HSE06 run on ThSrK₂S₄ (P2/m), neutral potassium vacancy (VK) (site 2 of 2), 48-atom simulation cell, with respect to the elemental phases (remark: doubtful: it includes the strain energy of another functional's geometry) finished: E_f = 4.40 eV
HSE06 run on Ga₄In₃Sb₇ (P1), neutral antimony vacancy (VSb) (site 7 of 7), 28-atom simulation cell, with respect to the elemental phases (remark: doubtful: it includes the strain energy of another functional's geometry) finished: E_f = 2.86 eV
PBEsol run on AgMg₂Ca₃ (C2/m), neutral magnesium-on-calcium antisite (MgCa) (next to 3 Ag, 6 Ca and 5 Mg), 36-atom simulation cell, with respect to the elemental phases finished: E_f = 0.31 eV
r2SCAN run on In₅NiMg (P4/mmm), neutral magnesium vacancy (VMg), 28-atom simulation cell, with respect to the elemental phases finished: E_f = -0.03 eV
HSE06 run on NiCoGe₄ (Fmmm), neutral native germanium interstitial (Geᵢ), 24-atom simulation cell, with respect to the elemental phases (remark: doubtful: it includes the strain energy of another functional's geometry) finished: E_f = 3.23 eV
LDA run on Cu₃Na₂RbP₂ (R3̄m), neutral sodium vacancy (VNa), 32-atom simulation cell, with respect to the elemental phases (remark: doubtful: it includes the strain energy of another functional's geometry) finished: E_f = 1.78 eV
r2SCAN+rVV10 run on CoFe₁₅ (Pm3̄m), neutral helium interstitial (Heᵢ), iron-rich, 32 atoms/cell (remark: doubtful: it includes the strain energy of another functional's geometry) finished: E_f = 4.19 eV
r2SCAN run on V3W3N4 (P4mm), neutral V vacancy (site 2 of 3), 40-atom cell, from the pure elements finished: E_f = 2.39 eV
PBEsol run on W2MoSiC4 (P3m1), neutral Si-on-Mo antisite, 32-atom cell, from the pure elements finished: E_f = -0.22 eV
AM05 run on Ba2SrB2O6 (C2/m), neutral Cu interstitial, 33-atom cell, from the pure elements (remark: doubtful: it includes the strain energy of another functional's geometry) finished: E_f = 4.71 eV
MACE-MPA-0 (machine-learned potential) run on GaCr₈Ta₃ (P3m1), neutral tantalum vacancy (VTa) (next to 12 Cr, 3 Ga and 1 Ta), 36-atom simulation cell, with respect to the elemental phases finished: E_f = 3.64 eV
HSE06 run on OsBaTeO₆ (P312), neutral neon interstitial (Neᵢ), 27-atom simulation cell, with respect to the elemental phases (remark: doubtful: it includes the strain energy of another functional's geometry) finished: E_f = 0.95 eV
PET-OMat-S (machine-learned potential) run on Ga3BNAs3 (P1), neutral As vacancy (next to 4 Ga), 32-atom cell, from the pure elements finished: E_f = 0.71 eV
r2SCAN run on SnSiO₃ (R3̄), neutral oxygen vacancy (VO), 30-atom simulation cell, with respect to the elemental phases finished: E_f = 5.84 eV
PET-OMat-S (machine-learned potential) run on Ge₅S₂Se₂Te (R3m), neutral sulfur vacancy (VS) (site 1 of 2), 40-atom simulation cell, with respect to the elemental phases finished: E_f = 2.04 eV
PBEsol run on In₂LaCsBr₆ (R3), neutral bromine vacancy (VBr) (2-fold site), 30-atom simulation cell, with respect to the elemental phases finished: E_f = 3.47 eV